Simulation summary

Crystal & Symmetry & Method & Result \\
\hline
Li$_{12}$Zn$_{3}$Al$_{3}$Sn$_{2}$ & R3m, #160 & r2SCAN meta-GGA & lowest optical phonon frequency ω$_{opt}$(Γ) 50 1/cm; highest Γ-point phonon frequency without LO–TO splitting 409 1/cm \\
Ca3Mg2P8 & C2/m & r²SCAN+rVV10 & lowest optical phonon frequency ω$_{opt}$(Γ) 116 1/cm; maximum phonon frequency ω$_{max}$ at Γ (with NAC) 505 1/cm \\
Sr$_{3}$As$_{11}$P$_{3}$ & P2$_{1}$, #4 & r²SCAN+rVV10 & lowest optical phonon frequency ω$_{opt}$(Γ) 31 1/cm; maximum phonon frequency ω$_{max}$ at Γ (with NAC) 359 1/cm \\
Zn(OH)I & Cc, #9 & r²SCAN+rVV10 & lowest optical phonon frequency ω$_{opt}$(Γ) 57 1/cm; maximum phonon frequency ω$_{max}$ at Γ (with NAC) 3690 1/cm; mean polar phonon frequency 108 1/cm \\
ZrNI & C2/c, #15 & r²SCAN+D4 & lowest optical phonon frequency ω$_{opt}$(Γ) 28 1/cm; maximum phonon frequency ω$_{max}$ at Γ (with NAC) 652 1/cm \\
ThBe$_{2}$Ge$_{2}$ & I4/mmm, #139 & DFT (PBEsol) & lowest optical phonon frequency ω$_{opt}$(Γ) 55 1/cm; highest Γ-point phonon frequency without LO–TO splitting 415 1/cm \\
Li$_{2}$Si$_{4}$O$_{9}$ & P2, #3 & r²SCAN+rVV10 & lowest optical phonon frequency ω$_{opt}$(Γ) 73 1/cm; maximum phonon frequency ω$_{max}$ at Γ (with NAC) 1211 1/cm \\
KAs4O6I & P6/mmm & r²SCAN+rVV10 & lowest optical phonon frequency ω$_{opt}$(Γ) 45 1/cm; maximum phonon frequency ω$_{max}$ at Γ (with NAC) 792 1/cm; minimum eigenvalue of the static dielectric tensor 7.15 \\
Pt$_{2}$TeCl$_{2}$ & Ibam, #72 & r²SCAN+rVV10 & lowest optical phonon frequency ω$_{opt}$(Γ) 32 1/cm; maximum phonon frequency ω$_{max}$ at Γ (with NAC) 325 1/cm \\
Rb$_{3}$Au$_{3}$As$_{2}$ & R$\bar{3}$m, #166 & r²SCAN+rVV10 & lowest optical phonon frequency ω$_{opt}$(Γ) 42 1/cm; maximum phonon frequency ω$_{max}$ at Γ (with NAC) 233 1/cm \\
Na$_{5}$Li$_{2}$P$_{5}$O$_{16}$ & C2/c, #15 & r²SCAN+rVV10 & lowest optical phonon frequency ω$_{opt}$(Γ) -79 1/cm; maximum phonon frequency ω$_{max}$ at Γ (with NAC) 1320 1/cm \\
Li$_{3}$AlF$_{6}$ & R$\bar{3}$c, #167 & r²SCAN+rVV10 & lowest optical phonon frequency ω$_{opt}$(Γ) 56 1/cm; maximum phonon frequency ω$_{max}$ at Γ (with NAC) 734 1/cm \\